DFT-PBEsol run on Hf2InMo in P4/mmm, no. 123 finished: volume = 19.4 Å^3/atom
rev-vdW-DF2 run on TiMoS2Te2 in P3m1 finished: N(E) within ~0.2 eV of EF = 0.423 states/eV per atom
DFT-r2SCAN run on As4Ca2In2Sr in P1, no. 1, P1 ordering (remark: doubtful) finished: reciprocal of the direction-averaged inverse hole effective mass = 0.280 m_e
mBJ run on Cd3S4Sn in Pm, no. 6 (remark: doubtful) finished: me* = 0.53 m_e
DFT-PBEsol run on Al4CuGdGe2 in R-3m, no. 166 finished: net magnetic moment μ = 0.88 μB/atom
DFT-r2SCAN run on CCdHf2 in Cmcm, no. 63 finished: formation enthalpy = -0.70 eV/atom
DFT-r2SCAN run on MoReS2Te2 in Imm2, +1.6% biaxial strain in the (001) plane finished: volume = 22.4 Å^3/atom
GW (G0W0 from r²SCAN) run on GeHg2S4 in I-42m, no. 121 finished: calculated smallest valence-to-conduction band gap at the same k-point = 2.164 eV, median photon energy of the optical transitions = 6.108 eV
DFT-PBEsol run on scandium(III) selenide in Immm, no. 71, in the Ag2Se3 lattice finished: N(E) within ~0.2 eV of EF = 0.715 states/eV per atom
PBEsol+SOC run on Hf2Mn4Al3 in P-3m1 finished: N(E) within ~0.2 eV of EF = 0.628 states/eV per atom, largest on-site spin moment = 1.404 μB, largest orbital moment magnitude on any atom = 0.023 μB
DFT-r2SCAN run on BaFeO6SbSr in F-43m, no. 216 finished: formation enthalpy = -2.41 eV/atom
HSE12 run on K2S3 in Cmc21, +2.4% uniaxial strain along [100], other dimensions held finished: calculated smallest valence-to-conduction band gap at the same k-point = 2.822 eV